Calculated properties

According to DFT (r2SCAN), Mn3O(CN2)2 in R-3m, rhombohedral has an E_f of -0.61 eV atom⁻¹.
According to r2SCAN+rVV10, Mg2Br3Cl in R-3m (no spin) has an average volume per atom of 41.3 Å3/atom.
At the DFT (r2SCAN) level, CsNaNi2H6 in P63/mmc, hexagonal shows an average volume per atom of 11.2 Å3/atom.
According to r2SCAN+U, PbV3O6(PO4) in P21/c has an average volume per atom of 13.0 Å3/atom.
According to PBE0, LiSrF3 in R-3c has an average volume per atom of 11.6 Å3/atom.
At the r2SCAN+U level, NiFeO(AsO4) in C2/m, monoclinic shows an average volume per atom of 12.7 Å3/atom.
At the r2SCANh level, Ge2SiO6 in C2, monoclinic shows a magnetic moment per atom of 0.00 μB/atom.
At the r2SCAN+rVV10 level, Rb3Y2Cl9 in P321, trigonal shows a magnetic moment per atom of 0.00 μB/atom.
According to DFT (r2SCAN), HfOsP in Pnma has an average volume per atom of 15.1 Å3/atom.
At the LAK level, K4ZnP2 in R-3m shows a theoretical density of 1.98 g/cm³ and an E_compound − E_competing phases of -86 meV per atom.
According to hybrid DFT (HSE06), AgHgSbTe3 in Cc, monoclinic has a calculated bandgap energy of 1.05 eV.
According to r2SCAN+rVV10, Hg4OF2 in Fdd2 has a magnetic moment per atom of 0.00 μB/atom.